| crystal | symmetry | method | result |
|---|---|---|---|
| Mn5Au4Si6 | Immm | DFT (PBE) | lattice parameter a 3.651 Å; lattice parameter b 10.74 Å; c 11.23 Å |
| ordered RbTa0.5Nb0.5O3 | P4/mmm | WC | calculated E_gap 1.53 eV |